Calculated properties

[PBEsol on HSE06 geometries] A-type lanthanum sesquioxide, pair made of an O vacancy and La-site Y, charge -1, spin 1/2, on the O site with 6 La at a mean 2.73 Å, about C1 symmetry, nucleus: La with 7 O at 2.31 to 2.76 Å, 6.74 Å from the atom with the most spin (remark: this charge is never the stable one; the defect's images may have set the spin's place; the isotropic part lacks core polarization): isotropic ¹³⁹La hyperfine coupling a = 17.8 MHz, axial ¹³⁹La hyperfine coupling b (A∥ = a + 2b) = -0.31 MHz
[r2SCAN on HSE06 geometries] hafnon (hafnium(IV) silicate), pair made of Hf-site La and Hf-site La, charge 0, spin 1, about C1 symmetry, nucleus: La with 8 O at 2.26 to 2.48 Å, part of the defect, 4.83 Å from the atom with the most spin (remark: the defect's images may have set the spin's place; the isotropic part lacks core polarization): isotropic ¹³⁹La hyperfine coupling a = 11.9 MHz, axial ¹³⁹La hyperfine coupling b (A∥ = a + 2b) = 17.5 MHz